Mg4SbAsN (Cmcm) by r2SCAN meta-GGA -> mean distance from As to its 9 nearest neighbours 2.945 Å
orthorhombic AsMg8N2Sb3 (Amm2, No. 38) by r2SCAN meta-GGA -> mean distance from As to its 9 nearest neighbours 2.956 Å
orthorhombic AsHf4Mg4Sb3 (Amm2, No. 38) by r2SCAN meta-GGA -> mean distance from As to its 9 nearest neighbours 2.951 Å
monoclinic As3Li4PSr4 (Pm, No. 6) by DFT (PBEsol) -> mean distance from As to its 9 nearest neighbours 2.988 Å, mean distance from P to its 9 nearest neighbours 2.959 Å